Computed values

Compound	Space group	Method	Bulk elastic modulus [GPa]
CeIrGe	Pnma	r2SCAN	125